Simulation summary

With PBEsol, we obtain for the band of the antisymmetric deformation of SiH3 bonded to Si (mixed with the scissor of SiH2 bonded to two Si; 3 modes per cell) at the reacting site after the step Si2H6(g) → Si2H5* + H* (at the two atoms of one dimer (bare Si and bare Si)) on clean Si0.25Ge0.75(001)-2×1 (2.5 nm² per periodic cell) (remark: the product may have lower forms) an intensity-weighted band center in the harmonic approximation of 862 cm⁻¹.
Calculations on *Mo(HF)NF₃ → *MoNF₃ + *HF on β-Mo₂N(001) (Mo/N-terminated) with harmonic transition-state theory on rev-vdW-DF2 (remark: this method missed its lab check on barriers) yield a log10 of the rate constant of the forward reaction in s⁻¹ at 200 °C of 10.4, a log10 of the rate constant of the forward reaction in s⁻¹ at 300 °C of 10.8 and a log10 of the rate constant of the forward reaction in s⁻¹ at 400 °C of 11.2.
Calculations on Ti at the Σ9 symmetric tilt grain boundary with [11̄0] tilt axis and (114) habit plane in fcc Cu (one Cu atom replaced by solute per 1.08 nm² of GB, 3.2 Å from the boundary plane) with r2SCAN (remark: this method missed its lab check) yield a segregation energy from substitutional solution in bulk copper (negative when the solute is bound) of 0.02 eV.
With ωB97X-D3(BJ), we obtain for the transition state for gas-phase ligand exchange between Rh(CH₂CHCH₂)₃ and Al(C₂H₅)₃ to give Rh(CH₂CHCH₂)₂(C₂H₅) and Al(CH₂CHCH₂)(C₂H₅)₂ (elementary reaction 1 of 2 in the spin-singlet route) an aluminum–carbon distance for the bond that the reaction forms of 2.10 angstrom and a Mayer bond order for the aluminum–carbon bond established in the course of the reaction of 0.84.
With PBEsol, we obtain for the layered Ruddlesden-Popper perovskite Ca₃Sn₂O₇ (Cmc21, zero stress, ideal RP cell axes, a ≤ b) (remark: not checked against measurements) a mean angle subtended at a shared anion by adjacent octahedral cations of 145.7 degrees and a greatest deviation of any interaxial angle from 90° of 1.8 degrees.
With ωB97M-V/SMD//B3LYP-D4 with 12 explicit outer waters, we obtain for the aqueous half-reaction [MoOF(OH)2(H2O)2] + H⁺ + e⁻ ⇌ [MoF(OH)3(H2O)2] (remark: the method's mean absolute error on like measurements is 0.19 V) a standard potential E° vs. SHE of -0.28 V.
Calculations on bis(cyclopentadienyl)dimethylhafnium adsorbed on a full inhibitor layer of bis(dimethylamino)dimethylsilane (bound by SiMe2(NMe2)2 + H* → SiC4H12N* + C2H7N; 2.1 per nm²), less one molecule per cell, on amorphous SiO2 with 4.1 OH per nm² (1.45 nm² cell, gas at 10 Pa) with transition-state theory on rev-vdW-DF2//r2SCAN+rVV10 (remark: not checked against measurements; one patch of a glass that a learned potential made; the reference layer relaxed to a lower form; the slab has a lower form; with estimated vibrations) yield a log₁₀ of the equilibrium fractional surface coverage of the undissociated molecule at 250 °C, reactions excluded of -7.8.
Calculations on a Li_Si center in 3C-silicon carbide (F4̄3m) with HSE06 yield a d_min(Li–C), q = -2 of 2.00 angstrom, a distance of the Li atom from the lattice site, charge -2 of 0.10 angstrom, a d_min(Li–C), q = -3 of 2.04 angstrom and a distance of the Li atom from the lattice site, charge -3 of 0.01 angstrom.
With RPBE//rev-vdW-DF2, we obtain for the cleavage of adsorbed SiHI₃ into adsorbed SiI₃ and one H adatom on the Si-terminated (021) face of TiSi₂ in the C49 structure (lattice constants ordered a < c < b) (remark: the reactant is unbound in this method, so this means little) an E_a from the adsorbed reactant of 0.13 eV.
With r2SCAN+rVV10, we obtain for the reaction O-H* + butanal → O-(butanal·H)* on a-HfO₂ (6.7 OH/nm²) (in-plane cell area 1.19 nm²) (remark: not checked against measurements; includes a surface proton's move; one patch of a glass that a learned potential made; other bonds change too) a reaction energy with the products still adsorbed, referenced to the separated reactants of -0.75 eV.
With HSE06, we obtain for a Se_O center in ZrO₂ (zirconium dioxide) (P4₂/nmc) (remark: an unsure finite-size correction; the host's gap may be too narrow) a transition level ε(+6/+2) measured from the VBM of 2.44 eV and a transition level ε(+6/+2) measured down from the CBM of 3.30 eV.
Calculations on gaseous Ir(CO)3(NO)⁻ (doublet, anion of: tricarbonyl(nitrosyl)iridium) with ωB97X-D3(BJ) yield a ZPE correction of 0.823 eV.